First-principles data

According to PET-OMat-S (machine-learned potential), monoclinic NbO8V3 [P2/m] has a shear modulus (Hill average) of 93.13 GPa, a Young's modulus (Hill average) of 240.1 GPa, a Poisson's ratio (Hill average) of 0.289, a longitudinal speed of sound in a polycrystal of 8.185 km/s, a transverse speed of sound in a polycrystal of 4.459 km/s and an elastic Debye temperature of 665.0 K. According to MACE-MPA-0 (machine-learned potential), Pb3SSeTe [P3m1] has a shear modulus (Hill average) of 21.53 GPa, a Young's modulus (Hill average) of 55.27 GPa, a Poisson's ratio (Hill average) of 0.284, a longitudinal speed of sound in a polycrystal of 3.042 km/s, a transverse speed of sound in a polycrystal of 1.671 km/s and an elastic Debye temperature of 176.8 K.